Computed values

When EuMg2AgSi [#107] is calculated with DFT (r2SCAN), the magnetic moment is 1.42 Bohr magnetons per atom.
When MnB2 [#191] (constrained to the NbB2 lattice) is calculated with DFT-LDA, the magnetic moment is 0.81 Bohr magnetons per atom. As measured, unstrained MnB2 (P6/mmm) has a saturation moment per atom of 0.19 μB (per Mn atom, corrected for Mn3B4 impurity).
We ran mBEEF on Au4CoSn2S7 [C2] (remark: not the ground state) and found that its magnetic moment is 0.21 Bohr magnetons per atom.
We ran DFT (PBEsol) on ordered Hf0.8Zr0.2Mn [#123] (FM state) (remark: doubtful: the run may have ended in a false, metastable or unconverged electronic or spin state) and found that its magnetic moment is 0.19 Bohr magnetons per atom.
When V3FeCo4 [I4/mmm] is calculated with DFT (PBEsol), the magnetic moment is 0.00 Bohr magnetons per atom.
We ran PBEsol+SOC on Ag2Cr3TaS8 [#166] (up-up-down magnetic order) and found that its magnetic moment is 0.21 Bohr magnetons per atom.
When Mn2CuIn [F-43m] is calculated with DFT-LDA, the magnetic moment is 0.07 Bohr magnetons per atom.
We ran DFT (PBEsol) on Mn2Zr2CSn2 [#139] (constrained to the Mn2Zr2CGe2 lattice) and found that its magnetic moment is 0.29 Bohr magnetons per atom.